Simulation summary

Calculations on V$_6$MnGa (space group P4/mmm, tetragonal) with DFT-r2SCAN yield a bulk modulus of 140 GPa.